Calculated properties

r²SCAN with the gap of HSE06, with independent particles run on pyrochlore yttrium zirconate finished: largest principal static electronic refractive index n(0) = 2.01, single-oscillator energy E_0 = 9.9 eV
r²SCAN+rVV10 run on Bi2Hg4TaO3F7 in Pc, #7 finished: K_0 = 69 GPa